r2SCAN+rVV10 with HSE06 band edges predicts that a film of InGaP2(100) [P-4m2] [zincblende (110)] on SiO2(100) [P4_12_12] has a hole barrier from InGaP2 into SiO2 of 3.15 eV and an electron barrier from SiO2 into InGaP2 of -2.63 eV.
r2SCAN+rVV10 predicts that a film of SrTiO3(100) [Pm-3m] on Pr2O2S(01-11) [P-3m1] has an ideal work of separation of 1.55 J m-2, a shortest interatomic distance across the interface of 1.95 Å and an interface dipole barrier of 0.64 eV.
r2SCAN+rVV10 predicts that Pnma LaYO3(110) on F-43m AlP(110) has an ideal work of separation of 1.23 J m-2, a shortest interatomic distance across the interface of 1.75 Å and an interface dipole barrier of -2.04 eV.
r2SCAN with HSE06 band edges predicts that ZrCo/4H-SiC(000-1) (remark: this method failed its lab check) has an electron injection barrier of 1.34 eV and a hole injection barrier of 1.80 eV.